Computed values

Ga4Al2AsSb5 (C2) was studied in DFT (PBEsol), where its volume equals 27.7 Å3/atom.
Within r2SCAN meta-GGA, rhombohedral AuCuO₂ (R-3m, No. 166) is found to have a volume of 14.2 Å3/atom.